Relaxed structures from a DFT study of these cases:
- the reaction Ge* + Hhfac(g) → Ge(hfac)* + H* (on O) at a top Ge atom (originally bonded to 5 O) on bare rutile GeO2(110)
- a top Ge atom (originally bonded to 5 O) carrying 1 hfac (the surface has 1 H on its O atoms) on bare rutile GeO2(110)

They can include metastable forms and reference structures, such as a clean host or a free molecule. Learned potentials proposed many of the starting structures, and made any amorphous part.

A slab (C5F6Ge64H2O130), relaxed in r2SCAN+rVV10 with the first 96 atoms held:
207
Lattice="13.0533 0 0 -5.9274 10.9367 0 0 0 32.5" pbc="T T F"
O 6.525 0 6
O 9.047 1.367 6
O 11.57 2.734 6
O 1.039 4.101 6
O 3.561 5.469 6
O 6.084 6.836 6
O 8.606 8.203 6
O -1.925 9.57 6
Ge 7.786 0.684 7.066
Ge 10.309 2.051 7.066
Ge -0.222 3.418 7.066
Ge 2.3 4.785 7.066
Ge 4.822 6.152 7.066
Ge 7.345 7.519 7.066
Ge -3.186 8.886 7.066
Ge -0.664 10.253 7.066
O 11.24 0.332 7.162
O 4.332 1.034 7.163
O 0.709 1.699 7.162
O 6.855 2.402 7.163
O 3.231 3.066 7.162
O 9.377 3.769 7.163
O 5.753 4.434 7.162
O -1.154 5.136 7.163
O 8.276 5.801 7.162
O 1.369 6.503 7.163
O -2.255 7.168 7.162
O 3.891 7.87 7.163
O 0.267 8.535 7.162
O 6.414 9.237 7.163
O 2.79 9.902 7.162
O -4.117 10.604 7.163
Ge 13.052 0 7.459
Ge 2.521 1.367 7.459
Ge 5.043 2.734 7.459
Ge 7.566 4.101 7.459
Ge 10.088 5.468 7.459
Ge -0.443 6.835 7.459
Ge 2.079 8.203 7.459
Ge 4.602 9.57 7.459
O 6.525 0 8.44
O 9.047 1.367 8.44
O 11.569 2.734 8.44
O 1.038 4.101 8.44
O 3.561 5.468 8.44
O 6.083 6.835 8.44
O 8.606 8.202 8.44
O -1.925 9.569 8.44
O 13.051 0 9.256
O 2.52 1.367 9.256
O 5.043 2.734 9.256
O 7.565 4.101 9.256
O 10.087 5.468 9.256
O -0.444 6.836 9.256
O 2.079 8.203 9.256
O 4.601 9.57 9.256
Ge 6.524 0 10.282
Ge 9.046 1.367 10.282
Ge 11.569 2.734 10.282
Ge 1.038 4.101 10.282
Ge 3.56 5.468 10.282
Ge 6.083 6.835 10.282
Ge 8.605 8.202 10.282
Ge -1.926 9.569 10.282
O 4.682 0.388 10.39
O 10.889 0.978 10.391
O 7.204 1.756 10.39
O 0.358 2.345 10.391
O 9.727 3.123 10.39
O 2.88 3.713 10.391
O -0.804 4.49 10.39
O 5.403 5.08 10.391
O 1.718 5.857 10.39
O 7.925 6.447 10.391
O 4.241 7.224 10.39
O -2.606 7.814 10.391
O 6.763 8.591 10.39
O -0.083 9.181 10.391
O -3.768 9.958 10.39
O 2.439 10.548 10.391
Ge 1.259 0.683 10.512
Ge 3.781 2.051 10.512
Ge 6.304 3.418 10.512
Ge 8.826 4.785 10.512
Ge -1.705 6.152 10.512
Ge 0.818 7.519 10.512
Ge 3.34 8.886 10.512
Ge 5.862 10.253 10.512
O 13.051 0 11.677
O 2.52 1.367 11.677
O 5.043 2.734 11.677
O 7.565 4.101 11.677
O 10.087 5.468 11.677
O -0.444 6.835 11.677
O 2.079 8.202 11.677
O 4.601 9.569 11.677
O 6.522 0 12.249
O -1.481 2.733 12.245
O 1.057 4.104 12.249
O 8.591 8.194 12.247
O -1.928 9.572 12.246
O 9.046 1.37 12.251
O 3.577 5.471 12.273
O 6.071 6.822 12.275
Ge 7.788 0.679 13.411
Ge 10.312 2.052 13.414
Ge -0.215 3.422 13.399
Ge 2.32 4.8 13.441
Ge 7.322 7.507 13.445
Ge -3.196 8.879 13.398
Ge -0.664 10.247 13.412
O 11.206 0.393 13.532
O 4.367 0.977 13.536
O 0.678 1.753 13.524
O 6.881 2.338 13.535
O 9.415 3.709 13.518
O -1.123 5.081 13.527
O 8.254 5.848 13.539
Ge 4.822 6.155 13.502
O 1.393 6.456 13.539
O -2.284 7.222 13.531
O 0.233 8.594 13.527
O 6.438 9.191 13.543
O 2.756 9.963 13.528
O -4.09 10.548 13.519
Ge 13.049 0 13.639
Ge 2.516 1.36 13.609
Ge 5.045 2.728 13.626
O 3.212 3.11 13.556
Ge 7.573 4.1 13.613
O 5.727 4.467 13.567
Ge -2.962 5.467 13.644
Ge -0.445 6.836 13.637
O 3.913 7.827 13.553
Ge 2.077 8.204 13.638
Ge 4.6 9.571 13.641
O 6.525 0 14.673
O 9.04 1.37 14.678
O 11.569 2.734 14.668
O 1.025 4.09 14.652
O 3.542 5.463 14.716
O 6.097 6.842 14.72
O -4.431 8.214 14.651
O -1.926 9.577 14.669
O 7.621 4.062 15.447
O -0.004 0.019 15.484
O 2.509 1.324 15.451
O 5.062 2.676 15.52
O -2.941 5.451 15.489
O -0.454 6.848 15.48
O 2.05 8.237 15.481
O 4.581 9.606 15.484
Ge 1.03 4.092 16.442
Ge -4.442 8.205 16.442
Ge 6.528 -0.001 16.463
Ge 9.045 1.37 16.472
Ge 11.564 2.73 16.463
Ge -1.926 9.573 16.463
O 5.399 5.079 16.59
Ge 3.564 5.458 16.612
Ge 6.096 6.823 16.63
Ge 3.707 2.019 16.728
Ge 6.361 3.472 16.716
O 2.838 3.711 16.661
O 1.712 5.775 16.702
O 7.947 6.503 16.676
O 4.264 7.175 16.658
O 6.827 8.565 16.684
O 4.712 0.359 16.774
O 10.853 1.029 16.77
O 7.211 1.715 16.778
O 0.324 2.393 16.756
O 9.755 3.066 16.783
O -0.777 4.426 16.763
Ge 0.816 7.499 16.829
O -2.63 7.877 16.754
Ge 3.354 8.852 16.821
O -0.12 9.254 16.782
O -3.732 9.909 16.767
Ge 5.87 10.237 16.835
O 2.404 10.615 16.798
Ge 1.233 0.669 16.868
Ge 8.851 4.817 16.86
Ge -1.697 6.155 16.86
O 13.029 0.002 17.934
O 2.524 1.372 17.901
O 5.035 2.741 17.935
O 7.547 4.121 17.886
O -2.949 5.475 17.941
O -0.442 6.851 17.922
O 2.093 8.16 17.909
O 4.621 9.523 17.916
H 4.688 3.379 18.579
O 3.65 5.301 18.555
O 6.151 6.808 18.565
C 3.402 6.153 19.479
C 5.522 7.388 19.492
F 1.28 5.095 19.591
F 7.52 8.644 19.747
C 4.214 7.171 19.927
C 2.132 5.846 20.294
C 6.396 8.308 20.373
F 1.508 6.949 20.696
H 3.853 7.782 20.743
F 5.747 9.415 20.731
F 2.484 5.143 21.388
F 6.727 7.641 21.495

A slab (C5F6Ge64H2O130), relaxed in r2SCAN+rVV10 with the first 96 atoms held:
207
Lattice="13.0533 0 0 -5.9274 10.9367 0 0 0 32.5" pbc="T T F"
O 6.525 0 6
O 9.047 1.367 6
O 11.57 2.734 6
O 1.039 4.101 6
O 3.561 5.469 6
O 6.084 6.836 6
O 8.606 8.203 6
O -1.925 9.57 6
Ge 7.786 0.684 7.066
Ge 10.309 2.051 7.066
Ge -0.222 3.418 7.066
Ge 2.3 4.785 7.066
Ge 4.822 6.152 7.066
Ge 7.345 7.519 7.066
Ge -3.186 8.886 7.066
Ge -0.664 10.253 7.066
O 11.24 0.332 7.162
O 4.332 1.034 7.163
O 0.709 1.699 7.162
O 6.855 2.402 7.163
O 3.231 3.066 7.162
O 9.377 3.769 7.163
O 5.753 4.434 7.162
O -1.154 5.136 7.163
O 8.276 5.801 7.162
O 1.369 6.503 7.163
O -2.255 7.168 7.162
O 3.891 7.87 7.163
O 0.267 8.535 7.162
O 6.414 9.237 7.163
O 2.79 9.902 7.162
O -4.117 10.604 7.163
Ge 13.052 0 7.459
Ge 2.521 1.367 7.459
Ge 5.043 2.734 7.459
Ge 7.566 4.101 7.459
Ge 10.088 5.468 7.459
Ge -0.443 6.835 7.459
Ge 2.079 8.203 7.459
Ge 4.602 9.57 7.459
O 6.525 0 8.44
O 9.047 1.367 8.44
O 11.569 2.734 8.44
O 1.038 4.101 8.44
O 3.561 5.468 8.44
O 6.083 6.835 8.44
O 8.606 8.202 8.44
O -1.925 9.569 8.44
O 13.051 0 9.256
O 2.52 1.367 9.256
O 5.043 2.734 9.256
O 7.565 4.101 9.256
O 10.087 5.468 9.256
O -0.444 6.836 9.256
O 2.079 8.203 9.256
O 4.601 9.57 9.256
Ge 6.524 0 10.282
Ge 9.046 1.367 10.282
Ge 11.569 2.734 10.282
Ge 1.038 4.101 10.282
Ge 3.56 5.468 10.282
Ge 6.083 6.835 10.282
Ge 8.605 8.202 10.282
Ge -1.926 9.569 10.282
O 4.682 0.388 10.39
O 10.889 0.978 10.391
O 7.204 1.756 10.39
O 0.358 2.345 10.391
O 9.727 3.123 10.39
O 2.88 3.713 10.391
O -0.804 4.49 10.39
O 5.403 5.08 10.391
O 1.718 5.857 10.39
O 7.925 6.447 10.391
O 4.241 7.224 10.39
O -2.606 7.814 10.391
O 6.763 8.591 10.39
O -0.083 9.181 10.391
O -3.768 9.958 10.39
O 2.439 10.548 10.391
Ge 1.259 0.683 10.512
Ge 3.781 2.051 10.512
Ge 6.304 3.418 10.512
Ge 8.826 4.785 10.512
Ge -1.705 6.152 10.512
Ge 0.818 7.519 10.512
Ge 3.34 8.886 10.512
Ge 5.862 10.253 10.512
O 13.051 0 11.677
O 2.52 1.367 11.677
O 5.043 2.734 11.677
O 7.565 4.101 11.677
O 10.087 5.468 11.677
O -0.444 6.835 11.677
O 2.079 8.202 11.677
O 4.601 9.569 11.677
O -1.479 2.729 12.243
O 1.055 4.103 12.247
O 8.588 8.196 12.248
O -1.93 9.571 12.246
O 0.596 10.933 12.249
O 9.053 1.361 12.25
O 3.576 5.475 12.274
O 6.068 6.832 12.277
Ge 7.784 0.683 13.413
Ge 10.308 2.055 13.411
Ge -0.216 3.427 13.394
Ge 2.324 4.798 13.443
Ge 7.322 7.5 13.445
Ge -3.193 8.876 13.393
Ge -0.665 10.251 13.415
O 11.216 0.393 13.543
O 4.365 0.971 13.519
O 0.676 1.747 13.54
O 6.89 2.338 13.527
O 3.206 3.111 13.539
O 9.414 3.708 13.522
O -1.124 5.08 13.522
O 8.253 5.847 13.545
Ge 4.824 6.15 13.509
O 1.391 6.455 13.541
O -2.286 7.221 13.528
O 3.912 7.826 13.548
O 0.231 8.593 13.532
O 2.755 9.962 13.526
O -4.096 10.549 13.535
Ge -0.002 0.003 13.618
Ge 2.527 1.366 13.609
Ge 5.046 2.731 13.649
Ge 7.568 4.097 13.647
O 5.733 4.476 13.559
Ge 10.09 5.465 13.639
Ge -0.446 6.835 13.636
Ge 2.076 8.201 13.643
O 6.443 9.2 13.553
Ge 4.596 9.567 13.611
O 1.02 4.086 14.649
O -4.433 8.217 14.647
O 9.052 1.362 14.676
O 11.57 2.734 14.662
O 3.543 5.463 14.72
O 6.097 6.859 14.727
O -1.934 9.574 14.669
O 0.598 10.935 14.676
O 0 0.022 15.521
O 2.543 1.341 15.45
O 5.063 2.68 15.486
O 7.61 4.057 15.482
O -2.942 5.447 15.483
O -0.467 6.841 15.478
O 2.05 8.231 15.486
O 4.575 9.594 15.453
Ge 1.039 4.094 16.438
Ge -4.437 8.196 16.428
Ge 9.045 1.356 16.47
Ge 11.566 2.729 16.451
Ge -1.917 9.573 16.463
Ge 0.603 10.934 16.471
O 5.394 5.103 16.603
Ge 3.567 5.451 16.628
Ge 6.086 6.824 16.646
Ge 1.327 0.721 16.736
O 0.327 2.369 16.741
O 2.823 3.719 16.669
O 1.703 5.786 16.679
O 7.937 6.518 16.683
O 4.256 7.191 16.66
O 6.833 8.597 16.704
Ge 5.816 10.21 16.72
O 4.713 0.33 16.783
O 10.882 1.006 16.755
O 7.242 1.688 16.787
O 9.771 3.039 16.793
Ge 6.301 3.449 16.843
O -0.767 4.408 16.773
Ge 8.825 4.799 16.846
Ge 0.807 7.488 16.832
O -2.636 7.887 16.763
Ge 3.33 8.839 16.836
O -0.109 9.235 16.769
O -3.752 9.916 16.776
O 2.421 10.586 16.785
Ge 3.801 2.074 16.859
Ge -1.706 6.143 16.853
O -0.029 0.064 17.935
O 2.516 1.358 17.902
O 5.048 2.759 17.928
O 7.565 4.124 17.916
O 10.091 5.464 17.922
O -0.455 6.838 17.92
O 2.08 8.15 17.926
O 4.637 9.537 17.893
O 3.538 5.374 18.553
O 6.151 6.829 18.573
H 7.374 10.458 18.686
C 3.365 6.186 19.5
C 5.511 7.395 19.507
F 1.251 5.125 19.706
F 7.441 8.795 19.667
C 4.222 7.18 19.96
C 2.113 5.905 20.359
C 6.379 8.326 20.377
F 1.494 7.03 20.716
H 3.884 7.771 20.8
F 5.708 9.383 20.831
F 6.874 7.658 21.42
F 2.486 5.264 21.481

A slab (C5F6Ge64H2O130), relaxed in r2SCAN+rVV10 with the first 96 atoms held:
207
Lattice="13.0533 0 0 -5.9274 10.9367 0 0 0 32.5" pbc="T T F"
O 6.525 0 6
O 9.047 1.367 6
O 11.57 2.734 6
O 1.039 4.101 6
O 3.561 5.469 6
O 6.084 6.836 6
O 8.606 8.203 6
O -1.925 9.57 6
Ge 7.786 0.684 7.066
Ge 10.309 2.051 7.066
Ge -0.222 3.418 7.066
Ge 2.3 4.785 7.066
Ge 4.822 6.152 7.066
Ge 7.345 7.519 7.066
Ge -3.186 8.886 7.066
Ge -0.664 10.253 7.066
O 11.24 0.332 7.162
O 4.332 1.034 7.163
O 0.709 1.699 7.162
O 6.855 2.402 7.163
O 3.231 3.066 7.162
O 9.377 3.769 7.163
O 5.753 4.434 7.162
O -1.154 5.136 7.163
O 8.276 5.801 7.162
O 1.369 6.503 7.163
O -2.255 7.168 7.162
O 3.891 7.87 7.163
O 0.267 8.535 7.162
O 6.414 9.237 7.163
O 2.79 9.902 7.162
O -4.117 10.604 7.163
Ge 13.052 0 7.459
Ge 2.521 1.367 7.459
Ge 5.043 2.734 7.459
Ge 7.566 4.101 7.459
Ge 10.088 5.468 7.459
Ge -0.443 6.835 7.459
Ge 2.079 8.203 7.459
Ge 4.602 9.57 7.459
O 6.525 0 8.44
O 9.047 1.367 8.44
O 11.569 2.734 8.44
O 1.038 4.101 8.44
O 3.561 5.468 8.44
O 6.083 6.835 8.44
O 8.606 8.202 8.44
O -1.925 9.569 8.44
O 13.051 0 9.256
O 2.52 1.367 9.256
O 5.043 2.734 9.256
O 7.565 4.101 9.256
O 10.087 5.468 9.256
O -0.444 6.836 9.256
O 2.079 8.203 9.256
O 4.601 9.57 9.256
Ge 6.524 0 10.282
Ge 9.046 1.367 10.282
Ge 11.569 2.734 10.282
Ge 1.038 4.101 10.282
Ge 3.56 5.468 10.282
Ge 6.083 6.835 10.282
Ge 8.605 8.202 10.282
Ge -1.926 9.569 10.282
O 4.682 0.388 10.39
O 10.889 0.978 10.391
O 7.204 1.756 10.39
O 0.358 2.345 10.391
O 9.727 3.123 10.39
O 2.88 3.713 10.391
O -0.804 4.49 10.39
O 5.403 5.08 10.391
O 1.718 5.857 10.39
O 7.925 6.447 10.391
O 4.241 7.224 10.39
O -2.606 7.814 10.391
O 6.763 8.591 10.39
O -0.083 9.181 10.391
O -3.768 9.958 10.39
O 2.439 10.548 10.391
Ge 1.259 0.683 10.512
Ge 3.781 2.051 10.512
Ge 6.304 3.418 10.512
Ge 8.826 4.785 10.512
Ge -1.705 6.152 10.512
Ge 0.818 7.519 10.512
Ge 3.34 8.886 10.512
Ge 5.862 10.253 10.512
O 13.051 0 11.677
O 2.52 1.367 11.677
O 5.043 2.734 11.677
O 7.565 4.101 11.677
O 10.087 5.468 11.677
O -0.444 6.835 11.677
O 2.079 8.202 11.677
O 4.601 9.569 11.677
O -1.485 2.738 12.249
O 1.037 4.111 12.245
O 3.573 5.482 12.246
O -1.938 9.558 12.249
O 0.595 10.934 12.244
O 9.046 1.363 12.251
O 6.092 6.849 12.275
O 8.59 8.197 12.274
Ge 7.781 0.688 13.41
Ge 10.309 2.052 13.414
Ge -0.222 3.419 13.413
Ge 2.31 4.786 13.394
Ge 4.848 6.161 13.443
Ge -3.213 8.874 13.447
Ge -0.678 10.253 13.394
O 11.205 0.398 13.519
O 4.361 0.98 13.528
O 0.678 1.765 13.525
O 6.885 2.34 13.529
O 3.201 3.123 13.522
O 9.409 3.706 13.534
O 5.726 4.479 13.538
O -1.122 5.077 13.527
O 1.401 6.457 13.542
O -2.281 7.214 13.534
Ge 7.344 7.522 13.508
O 0.246 8.59 13.538
O 2.747 9.956 13.536
O -4.089 10.561 13.548
Ge -0.002 0.006 13.649
Ge 2.519 1.372 13.641
Ge 5.042 2.733 13.634
Ge 7.564 4.1 13.641
Ge 10.085 5.467 13.644
O 8.251 5.843 13.554
Ge -0.449 6.833 13.605
O 3.905 7.826 13.558
Ge 2.077 8.205 13.62
O 6.436 9.198 13.552
Ge 4.604 9.577 13.612
O 3.542 5.459 14.645
O 9.046 1.358 14.679
O 11.567 2.735 14.676
O 1.038 4.107 14.666
O 6.063 6.827 14.721
O -4.428 8.207 14.722
O -1.897 9.572 14.653
O 0.598 10.933 14.663
O -0.447 6.823 15.448
O 4.577 9.63 15.448
O -0.019 0.062 15.486
O 2.52 1.405 15.483
O 5.04 2.714 15.476
O 7.571 4.06 15.483
O -2.945 5.439 15.488
O 2.056 8.223 15.53
Ge 6.523 0.014 16.447
Ge 3.553 5.468 16.43
Ge -1.924 9.571 16.443
Ge 9.053 1.373 16.472
Ge 11.564 2.738 16.471
Ge 1.026 4.103 16.459
Ge 6.075 6.855 16.636
Ge 8.597 8.219 16.638
O 6.77 8.581 16.592
O 5.328 5.117 16.683
O 1.735 5.827 16.736
O 7.901 6.486 16.655
O 4.201 7.183 16.665
Ge 0.752 7.484 16.735
O -2.586 7.878 16.688
Ge 3.411 8.91 16.726
O -3.706 9.944 16.671
O 4.725 0.321 16.762
O 10.856 1.037 16.79
O 7.246 1.692 16.776
O 0.322 2.414 16.782
O 9.751 3.076 16.785
Ge 6.278 3.435 16.827
O 2.83 3.789 16.775
O -0.784 4.446 16.768
Ge 8.796 4.813 16.83
Ge -1.734 6.161 16.844
O -0.084 9.231 16.781
Ge 5.906 10.245 16.85
O 2.403 10.581 16.796
Ge 1.279 0.681 16.852
Ge 3.777 2.056 16.852
O 2.527 1.377 17.928
O 5.048 2.722 17.914
O 7.526 4.135 17.915
O 10.056 5.505 17.929
O -0.431 6.832 17.898
O 2.11 8.139 17.936
O 4.601 9.551 17.89
O -5.904 10.928 17.928
O 5.987 6.895 18.55
O -4.439 8.286 18.557
H 1.864 8.585 18.754
C 6.585 6.304 19.497
C 8.756 7.462 19.504
F 4.579 5.044 19.67
F -2.138 8.431 19.712
C 7.88 6.485 19.956
C 5.661 5.418 20.357
C -3.054 7.726 20.38
F 6.283 4.331 20.808
H 8.195 5.888 20.799
F -2.493 6.595 20.809
F 5.242 6.129 21.421
F -3.418 8.442 21.458
